First-principles data

* copper zinc tin selenide [I-42m, tetragonal]: HSE06 hybrid DFT calculated least direct gap 0.69 eV, density 5.55 g/cm³, energy above competing phases -9 meV/atom [measured: density = 5.67 g/cm³ (stannite, 298 K); Cu2ZnSnSe4 (kesterite, I-4): band gap = 1.0 eV (approximate value)]